| Formula | Symmetry | expt. | Theory | Result |
|---|---|---|---|---|
| triclinic Al$_{2}$In$_{2}$Li$_{4}$Se$_{3}$S$_{5}$ | P1, #1 | - | PET-MAD-S 1.6+D3(BJ) (machine-learned potential) | lowest optical phonon frequency at Γ (imaginary shown as negative) 55.71 cm⁻¹ |
| hexagonal In$_{3}$AuPt$_{2}$Y$_{3}$ | P$\bar{6}$2m, #189 | - | HSE06 | lowest optical phonon frequency at Γ (imaginary shown as negative) 75.51 cm⁻¹ |
| monoclinic CuNa$_{2}$NiO$_{4}$ | P2/m, #10 | - | PET-OMat-S (machine-learned potential) | lowest optical phonon frequency at Γ (imaginary shown as negative) 136.0 cm⁻¹ |
| CrFe5Ga2 | I4/mmm | - | PET-OMat-S (machine-learned potential) | lowest optical phonon frequency at Γ (imaginary shown as negative) 160.1 cm⁻¹ |
| trigonal NbMo$_{2}$WSe$_{8}$ | P3m1, #156 | - | rVV10 | lowest optical phonon frequency at Γ (imaginary shown as negative) 14.78 cm⁻¹ |
| Sc3Ir2Mg3 | P-62m | - | PBEsol | lowest optical phonon frequency at Γ (imaginary shown as negative) 80.07 cm⁻¹ |
| Rb2SiF6 | Fm-3m | refractive index = 1.3534 (at 589 nm) | PBEsol | lowest optical phonon frequency at Γ (imaginary shown as negative) 68.50 cm⁻¹; ε$_{∞}$ (isotropic average) 1.956; directionally averaged long-wavelength refractive index 1.399; linear birefringence (e-ray index minus o-ray index) 0.000 |
| BaRh3Pb2 | P6/mmm | - | PET-OMAD-S (machine-learned potential) | lowest optical phonon frequency at Γ (imaginary shown as negative) -26.85 cm⁻¹ |